Computed values

With r2SCAN+D3(BJ), we obtain for the (112̄0) surface of ordered Mg₀.₂Cd₀.₈Se (R3m) (film 4.4 angstroms in thickness) (remark: doubtful: it includes the strain energy of another functional's geometry) a γ_surf of 0.4 J m-2. Calculations on P substituting for S (5-fold site) in CuS (Cmcm) (16.7% P) with LDA yield an a-axis length of 3.625 angstrom, a unit-cell edge length b of 6.560 angstrom, a lattice constant c of 15.82 angstrom, an average distance from the dopant site to its 5 nearest neighbors of 2.194 angstrom and a lattice volume change on a per-atom basis of 0.132 %. With SevenNet-0 (machine-learned potential), we obtain for VW (Cmmm) a volume per atom of 15 A^3/atom. With GGA-PBEsol, we obtain for the (001) surface of TiGe2O6 (C2) (5.8 Å film) an electron affinity χ of 4.9 eV. Calculations on a 2D sheet of Hf₂SnS₅O with MACE-MPA-0+D3(BJ) (machine-learned potential) yield a mixing energy relative to isostructural Hf₂SnS₆ and Hf₂SnO₆ sheets of 61.51 meV per atom. Calculations on the (100) surface of orthorhombic MgSiN₂ (film 10.6 angstroms in thickness) with GGA-PBEsol yield an electron affinity χ of 2.6 eV. Calculations on a neutral vacant arsenic site (VAs) (next to 2 Al and 2 Ga) in Ga₂AlAs₂Sb (Imm2) (30-atom supercell, elemental reference states) with PET-OMAD-S (machine-learned potential) yield a formation enthalpy of 3.2 eV. With PET-OMat-S (machine-learned potential), we obtain for the (010) surface of SrLaPd₄As₄ (C2/m) (film 4.3 angstroms in thickness) a γ_surf of 0.7 J m-2.